* Hf5TaC6 (C2/m), (010) surface, 9.7 Å film: HSEsol calculated electronic band gap 0.00 eV
* MgSSeTe₄Zn₅ (Pm, No. 6): HSE06 hybrid DFT calculated electronic band gap 1.86 eV